- cubic Ta3Zn in Pm-3n: DFT-PBEsol N(E) within ~0.2 eV of EF 1.279 states/eV per atom